Calculated properties

At the transition-state theory on r2SCAN+rVV10 level, the reaction SiHCl3(g) → SiHCl2* + Cl* (dissociative adsorption; the two halves go to the two atoms of one dimer) at whichever two nearby dimer atoms give the lowest path (bare Si and bare Si) on 2×1-reconstructed clean Si(001) surface at −3.0% biaxial in-plane strain (periodic surface cell, 2.22 nm²) (remark: this method missed its lab check on barriers) shows a log10[k(800 °C)/s⁻¹], starting from the adsorbed state of 10.9 and a log10[k(1000 °C)/s⁻¹], starting from the adsorbed state of 11.0.